Calculated properties

Crystal  Space group  System  Method  Remark  Result
(111) body-centered cubic Na surface  -  film 14.5 angstroms in thickness  PBEsol  doubtful  electronic density of states near the Fermi level (within about 0.2 eV) 0.656 states/eV per atom
SnSi5C6  R3, rhombohedral  -  optB88-vdW  doubtful: it includes the strain energy of another functional's geometry  E_form -0.1 eV/atom
InTi2  P6_3/mmc, hexagonal  -  PBEsol  without LO-TO splitting  highest Γ-point phonon frequency 275 cm^-1
Mo3VSe7Te  Cm  sheet, 2 layers  HSEsol  doubtful  WF 5.8 eV